crystal	symmetry	system	theory	result
rock-salt magnesia	-	Sc-for-Mg substitution (Sc$_{Mg}$), charge 0, spin 1/2, about D4h symmetry	HSE06	integrated spin density summed over all Mg sites 0.07 electrons; integrated spin density summed over all O sites 0.18 electrons; integrated spin density summed over all Sc sites 0.75 electrons
rutile TiO2	P42/mnm	Mg on Ti's site next to a vacancy of O, charge -1, spin 1/2, about C1 symmetry	DD-PBE0 on HSE06 geometries	integrated spin density summed over all Mg sites 0.00 electrons; integrated spin density summed over all O sites 0.04 electrons; integrated spin density summed over all Ti sites 0.96 electrons